DFT results

compound; symmetry; system; functional; remark; result
AgGa7; #225; -; r²SCAN; doubtful; density of states within about 0.4 eV of the Fermi level 0.369 states/eV per atom
NbW5Mo2; #12; -; LDA; -; density of states within about 0.4 eV of the Fermi level 0.492 states/eV per atom
Mo3Rh; Pm-3n; -; HSE06; -; density of states within about 0.4 eV of the Fermi level 0.855 states/eV per atom
Sc3Rh2In4; #174; Al(In) (12-fold site), 1-in-12 replacement; HSE06; -; density of states within about 0.4 eV of the Fermi level 0.406 states/eV per atom
Hf2Ta2V3C7; R-3m; Zr substituting for Hf, 16.7% Zr; r²SCAN; -; density of states within about 0.4 eV of the Fermi level 0.411 states/eV per atom
MnFePt2Ni4; #25; Pd(Pt) (next to 4 Mn, 6 Ni and 2 Pt), 1-in-8 replacement; r²SCAN+rVV10; -; "density of states within about 0.4 eV of the Fermi level 0.499 states/eV per atom; spin polarisation near the Fermi level -36.59 %; net spin moment of the cell 42.83 μB; largest spin moment on one atom 3.923 μB"
EuRhAl4Si2; #123; neutral V(Rh), 32-atom host supercell; HSE06; -; "density of states within about 0.4 eV of the Fermi level 0.237 states/eV per atom; spin polarisation near the Fermi level 2.92 %; net spin moment of the cell 27.92 μB; largest spin moment on one atom 6.922 μB"
CoNi4; #87; -; AM05; -; "density of states within about 0.4 eV of the Fermi level 1.365 states/eV per atom; spin polarisation near the Fermi level -66.71 %; largest spin moment on one atom 1.724 μB"
Sn3SbBi3; #2; neutral V(Sn) (site 2 of 3), 28-atom host supercell; optB88-vdW; -; density of states within about 0.4 eV of the Fermi level 0.547 states/eV per atom
rock-salt InP; -; -; LDA; -; density of states within about 0.4 eV of the Fermi level 0.532 states/eV per atom
SrPdAuSi2; #119; -; vdW-DF2; -; density of states within about 0.4 eV of the Fermi level 0.471 states/eV per atom
ZrV2Ga4; #139; -; r²SCAN+SOC; -; density of states within about 0.4 eV of the Fermi level 0.440 states/eV per atom
FeNi2GeO6; #146; -; MS1; -; "density of states within about 0.4 eV of the Fermi level 0.235 states/eV per atom; spin polarisation near the Fermi level 96.71 %; largest spin moment on one atom 4.119 μB"
TiMo2RuN4; #164; B(N) (next to 3 Mo and 3 Ru), 1-in-16 replacement; r²SCAN; -; density of states within about 0.4 eV of the Fermi level 0.547 states/eV per atom
Sn5Ge7; #143; -; HSE12; -; density of states within about 0.4 eV of the Fermi level 0.030 states/eV per atom
CoGaGe; #62; As(Ge), with 25% arsenic; PBEsol; -; density of states within about 0.4 eV of the Fermi level 0.578 states/eV per atom